compound; case; method; remark; energy of the crystal that it was cut from relative to the bulk monoclinic (P21/c) phase [meV per cation]
substrate-free HfO₂ film with a thickness of 5 cation layers, cut parallel to the (111) plane of the polar Pca21 crystal; polar axis c, with 2 × (O replaced by 2 F) on each face per 45 Å² cell; r2SCAN+rVV10; not checked against measurements; 44.8
substrate-free Hf₀.₅Zr₀.₅O₂ film with a thickness of 8 cation layers, cut parallel to the (101) plane of the polar Pca21 crystal; polar axis c, Hf and Zr in alternate planes, with 2 × (OH⁻ added on the positive face and H⁺ added on the negative face) per 37 Å² cell; PBEsol on r2SCAN+rVV10 geometries; not checked against measurements; 55.2
substrate-free ZrO₂ film with a thickness of 5 cation layers, cut parallel to the (111) plane of the polar Pca21 crystal; polar axis c, with 1 NH3 taken up on each face per 46 Å² cell; r2SCAN+rVV10; not checked against measurements; 34.8